Calculated properties

Task: estimate the r2SCAN meta-GGA result for trigonal SiGeBi2Te6 in No. 157 (remark: doubtful: it includes the strain energy of another functional's geometry).
Answer: energy of mixing from SiBiTe3 and GeBiTe3 in the P-31m structure 0.351 meV/atom